Simulation summary

compound  case  method  remark  result
CpIr(COD)* -> (COD)Ir(cyclo[CCHCHCHCH])* + H* on iridium(100)  cod: 1,5-cyclooctadiene  harmonic transition-state theory on rev-vdW-DF2  this method missed its lab check on barriers  lg(k_fwd/s⁻¹) at 200 °C 9.2; lg(k_fwd/s⁻¹) at 300 °C 9.8; lg(k_fwd/s⁻¹) at 400 °C 10.2; log10 of the reactive sticking coefficient at 300 °C 0.0
the reaction C6H6* + O* → cyclo[CCHCHCHCHCH]* + OH* on Rh(100)  -  harmonic transition-state theory on rev-vdW-DF2  this method missed its lab check on barriers  lg(kf/s⁻¹) at 200 °C, site-normalised, unit coverages -0.5; lg(kf/s⁻¹) at 300 °C, site-normalised, unit coverages 1.7; lg(kf/s⁻¹) at 400 °C, site-normalised, unit coverages 3.2; log10 kb (s⁻¹ per site, unit coverages) at 300 °C 9.6
Mo(C6H6)(CO)(ads) → Mo(CO)(ads) + C6H6(ads) on Mo(110)  -  harmonic transition-state theory on optB88-vdW//rev-vdW-DF2  the same calculation in rev-vdW-DF2 missed its lab check on barriers; an adsorbate's ring lies on the surface, and has nearly left its metal; close to its periodic image, so may depend on the cell's size  lg(k_fwd/s⁻¹) at 200 °C 5.9; lg(k_fwd/s⁻¹) at 300 °C 7.2; lg(k_fwd/s⁻¹) at 400 °C 8.1
the reaction HCHO* → CH2* + O* on Ru(0001) precovered with 2.9 PF3 per nm²  1.02 nm² cell  harmonic transition-state theory on optB88-vdW//rev-vdW-DF2  the same calculation in rev-vdW-DF2 missed its lab check on clean surfaces' barriers  lg(k_fwd/s⁻¹) at 200 °C 4.6; lg(k_fwd/s⁻¹) at 300 °C 6.2; lg(k_fwd/s⁻¹) at 400 °C 7.3; log10 kb (s⁻¹ per site, unit coverages) at 300 °C -2.9